DFT results

| crystal | symmetry | case | functional | result | measured |
|---|---|---|---|---|---|
| Si19As6H6F4 | P3 | - | r2SCAN, of the electrons alone, at long wavelengths | birefringence δ 0.312; refractive index n 2.642 | - |
| Mg6MnO8 (magnesium manganese oxide) | Fm-3m | - | the spin-polarised Bethe-Salpeter equation (on G0W0's levels from HSE06) | lowest ligand-field (d→d) transition energy in the Bethe-Salpeter approach 3.34 eV | - |
| NaAg3Ti2Se6 (sodium silver titanium selenide) | Cm | - | r2SCAN+rVV10 | shear modulus 18 GPa; Young's modulus of elasticity 49 GPa | - |
| Mn-Ni-Cu compound MnNi6Cu | Fm-3m | - | DFT (r2SCAN) | formation energy 0.0 eV per atom | - |
| HfTi3O8 (hafnium titanium oxide) | Cm | gap: G0W0 | the Bethe-Salpeter equation (on r2SCAN's bands, from G0W0's gap) | calculated first bright exciton energy (based on the G0W0 gap) 4.02 eV | - |
| Sc3LiO3N | Pm-3m | - | DFT (r2SCAN) | spectral width of the transparent region above the lowest plasmon frequency 1.87 eV; hyperbolic bandwidth 0.00 eV; chroma √(a*² + b*²) 70; color coordinate L* 57; CIELAB a* 25; b* component in CIE L*a*b* color space 66 | - |
| Pb4Zr3TiO12 (lead zirconium titanium oxide) | Pm | - | r2SCANh | static dielectric constant ε_0 62 | PbZr0.75Ti0.25O3 (alloy): static permittivity = 380 (ceramic, doped with 1 mol% Nb2O5) |
| SbICl2 | Pnma | - | r2SCAN+rVV10, at 300 K with vibrations | r2SCAN volume at room temperature including vibrational effects 34.53 Å³/atom | - |
| Ba4InO | Cmcm | - | DFT (r2SCAN) | localised surface plasmon Q factor (−ε_1/ε_2) for 1550 nm light 0.00; reflectance at 1550 nm 53 %; difference in %R between polarizations (λ = 1550 nm) 2 points | - |
| Al2Ga2Au3CuTe8 | P2 | - | strained cells' levels (r2SCAN, without spin-orbit coupling) | valence-band deformation potential 2.0 eV | - |
| PaRu3B | Pm-3m | - | DFT (r2SCAN) | net magnetic moment μ 0.0 μB per atom | - |
| Zr7N6H2 | R-3m | - | linear response in r2SCAN | electron-phonon interaction constant λ 0.32 | - |